DFT results

Ni2MnLa in P63/mmc by DFT-r2SCAN => formation energy -0.24 eV/atom
CaAgSF in P4/nmm by DFT-r2SCAN => formation energy -2.21 eV/atom
RuHfZnO6 in P321 by DFT-r2SCAN => formation energy -1.94 eV/atom
Zr3Mo2Co2Si2 in P-6m2 by DFT-r2SCAN => formation energy -0.47 eV/atom
Au4TiLa2O2 in P21/m by r2SCAN+rVV10 => formation energy -1.73 eV/atom
FeMnNaO5 in Cmc21 by DFT-r2SCAN => formation energy -1.64 eV/atom
WNbAlMgN4 in P3m1 by DFT-r2SCAN => formation energy -1.19 eV/atom
La2SiN2S2 in P-1 by r2SCAN+rVV10 => formation energy -1.88 eV/atom
SnTi2O6 in Pbcn by r2SCAN+rVV10 => formation energy -2.89 eV/atom
GaMo3Se3 in P-3 by r2SCAN+rVV10 => formation energy -0.43 eV/atom
V2IrO6 in P-31m by r2SCAN+U => formation energy -1.93 eV/atom
Ir5Mn7 in Pmmm by DFT-r2SCAN => formation energy -0.44 eV/atom